Simulation summary

We ran DFT-PBEsol on LaTiZnGe2 (space group I-4m2) and found that its magnetization M is 0.05 μB per atom.

When Ge4AsP3 (space group I4mm) (at 9 GPa) is calculated with DFT-PBEsol (remark: without LO-TO splitting), the highest Γ-point phonon frequency is 347 cm^-1.

When GaAlSSe2 (space group Cc) (-4.5% biaxial strain in the (001) plane, other dimensions held) is calculated with PET-MAD-S 1.6 (machine-learned potential), the energy difference ΔE with respect to the unstrained lattice is 32.90 meV per atom and the mean in-plane stress (negative in compression) is -5.543 GPa.

We ran PBEsol+U on ordered Cd0.2Zn0.8Se0.8Te0.2 (space group Imm2) and found that its calculated electronic band gap is 0.62 eV.

When ordered Ga0.4Al0.6P0.6As0.4 (space group Imm2) (under 2 GPa pressure) is calculated with DFT (LDA), the calculated electronic band gap is 1.30 eV.

When K2Na2Cu4TeSe3 (space group Cm) is calculated with DFT-HSE06, the theoretical density is 4.378 g/cc, the average nearest-neighbor distance is 2.704 Å, the cell length a is 19.48 Å, the cell length b is 4.245 Å, the unit-cell edge length c is 7.355 Å and the angle between the a and c axes of the conventional cell is 112.1 °.

We ran SevenNet-l3i5 (machine-learned potential) on Ga1 Sc2 Zr1 (space group P4/mmm) and found that its volume is 22.1 Å³/atom.

We ran r²SCAN+D3(BJ) on In2 Mg1 S2 Se2 (space group P1) (remark: doubtful: it includes the strain energy of another functional's geometry) and found that its energy relative to the composition-weighted average of MgIn2Se4 and MgIn2S4 in their I-4 forms is 2.287 meV per atom.

We ran optPBE-vdW on epsilon-W2C and found that its mean density of states in a window of roughly ±0.2 eV centred on EF is 0.602 states/eV per atom.

We ran MACE-MPA-0 (machine-learned potential) on ZrCr2Mn (space group F-43m) (on the lattice of TiCr2Mn) and found that its lowest q = 0 optical phonon frequency ν_opt (minus sign if imaginary) is 204.9 cm^-1.

When Pb2H2O2ClBr (space group P3m1) is calculated with DFT-HSE06, the formation energy from the elements is -1.11 eV atom⁻¹.

We ran DFT-PBEsol on ordered GeS0.2Se0.2Te0.6 (space group R3m) (remark: doubtful: it relaxed to a cell whose proportions differ from the given one's by over 8%) and found that its formation energy from the elements is -0.01 eV atom⁻¹.

We ran SevenNet-0 (machine-learned potential) on Hf1 O1 Sc1 (space group P4/nmm) (remark: without LO-TO splitting) and found that its highest Γ-point phonon frequency is 436 cm^-1.

When Ca3 Mg1 N4 Rh4 (space group I-42m) is calculated with PET-MAD-S 1.6 (machine-learned potential), the aggregate shear-wave velocity VS is 3.153 km s⁻¹ and the Debye temperature from elastic wave velocities is 425.4 K.

We ran DFT-PBEsol on CsNaZnS2 (space group I-4m2) and found that its directional harmonic mean hole mass ⟨1/mh*⟩⁻¹ is 0.824 m0, its isotropic shear modulus μ (Hill approximation) is 15.32 GPa, its VRH Young's modulus is 38.85 GPa, its C11 is 56.26 GPa and its C12 is 22.28 GPa.

We ran PET-OMat-S+D3(BJ) (machine-learned potential) on Al2PbBr6 (space group R3) and found that its C44 is 2.44 GPa and its νH is 0.304.